First-principles data

We ran HSE06 + spin-orbit coupling on n-type carriers in itsiite (CaBa<sub>2</sub>Si<sub>4</sub>B<sub>2</sub>O<sub>14</sub>) and found that its Seebeck coefficient at 900 K and a carrier concentration of 1e+18 cm⁻³ is -557 μV/K, its Seebeck coefficient at 900 K and a carrier concentration of 1e+19 cm⁻³ is -360 μV/K and its Seebeck coefficient at 900 K and a carrier concentration of 1e+20 cm⁻³ is -174 μV/K.